formula; method; mobility of electrons in the cell [cm²/(V s)]; mobility of holes in the cell [cm²/(V s)]
chalcopyrite BeSiAs2; AMSET (on r²SCAN's bands); 999.5; 721.7